DFT results

We ran rev-vdW-DF2 on adsorption structure of SiF<sub>4</sub> on unterminated cubic TaN(100), distorted (molecular adsorption, coverage 0.65 nm⁻²) (remark: partly dissociated, with a bond stretched by over 18%; the thin slab distorts; the surface is metastable, as it has a lower form) and found that its shortest adsorbate–surface F–Ta distance is 2.11 Å.